{"formula": "AcAlTe2", "sg": "No. 11", "xc": "PBEsol", "remark": "doubtful", "ε(0)": 30.0}